Simulation summary

r2SCAN+rVV10 predicts that a neutral Si atom on Ga's site in H/GaN(000-1) (H coverage of 3/4 monolayer, surface supercell of 1.05 nm²) (remark: this method missed its lab check; its electronic state is in doubt; the polar slab has an unscreened field) has an E_seg (layer 6 → layer 2), negative if favorable of -0.18 eV.